* ZrSiSb2 (space group Pm): r²SCAN elastic constant (C44) 51.5 GPa, elastic constant (C55) 67.9 GPa, elastic constant (C66) 89.2 GPa, elastic constant (C15) 4.2 GPa, elastic constant (C25) -0.8 GPa, elastic constant (C35) 8.2 GPa
* alpha-LiGaO2 (space group R-3m): r²SCAN elastic constant (C11) 361 GPa, elastic constant (C12) 104 GPa, elastic constant (C13) 41.4 GPa, elastic constant (C33) 226 GPa, elastic constant (C44) 56.1 GPa, elastic constant (C14) -26.1 GPa
* C7H11KO9S (space group P-1): r2SCAN+rVV10 elastic constant (C11) 29.4 GPa, elastic constant (C12) 14.3 GPa, elastic constant (C13) 16.0 GPa, elastic constant (C22) 32.4 GPa, elastic constant (C23) 13.9 GPa, elastic constant (C33) 44.5 GPa
* TiDyO3Cl (space group C2/m): r²SCAN elastic constant (C11) 187 GPa, elastic constant (C12) 86.3 GPa, elastic constant (C13) 67.7 GPa, elastic constant (C22) 216 GPa, elastic constant (C23) 59.7 GPa, elastic constant (C33) 135 GPa
* AgMg(SO4)2 (space group C2/m): r²SCAN elastic constant (C11) 97.5 GPa, elastic constant (C12) 44.3 GPa, elastic constant (C13) 25.0 GPa, elastic constant (C22) 157 GPa, elastic constant (C23) 52.5 GPa, elastic constant (C33) 84.5 GPa
* Au2O6S (space group Pc): r²SCAN elastic constant (C46) 18.2 GPa
* SrPF (space group Cmcm): r²SCAN elastic constant (C11) 105 GPa, elastic constant (C12) 45.8 GPa, elastic constant (C13) 35.1 GPa, elastic constant (C22) 88.3 GPa, elastic constant (C23) 33.9 GPa, elastic constant (C33) 124 GPa
* barium cobalt oxide (Ba6Co5O15) (space group P1): r2SCAN+U elastic constant (C24) 7.4 GPa, elastic constant (C25) 10.9 GPa, elastic constant (C26) 5.8 GPa, elastic constant (C34) 6.3 GPa, elastic constant (C35) 8.2 GPa, elastic constant (C36) 9.3 GPa
* AgGaGeSe4 (space group I-4): r2SCAN+rVV10 elastic constant (C16) 0.0 GPa
* Lu(OH)Se (space group P21/m): r²SCAN elastic constant (C46) 17.0 GPa
* palladium platinum silicide (Pd3PtSi4) (space group Pm): r²SCAN elastic constant (C11) 268 GPa, elastic constant (C12) 128 GPa, elastic constant (C13) 111 GPa, elastic constant (C22) 212 GPa, elastic constant (C23) 150 GPa, elastic constant (C33) 267 GPa
* potassium copper oxide (KCuO) (space group I4/mmm): r²SCAN elastic constant (C11) 63.2 GPa, elastic constant (C12) 29.5 GPa, elastic constant (C13) 17.3 GPa, elastic constant (C33) 65.3 GPa, elastic constant (C44) 9.0 GPa, elastic constant (C66) 23.6 GPa